DFT results

| formula | space group | system | method | CBM depth below vacuum [eV] |
|---|---|---|---|---|
| (11-20) KYO2 surface | P63/mmc, hexagonal | 8.6 Å film | DFT (LDA) | 1.33 |
| AsP | - | two-dimensional (2D) nanosheet | DFT (PBEsol) | 4.04 |